formula, symmetry, method, shortest distance between two atoms [Å]
Ba5Ga2Bi5, C2/m, r²SCAN, 2.781
In3BiTe, P21/m, GGA-PBEsol, 3.004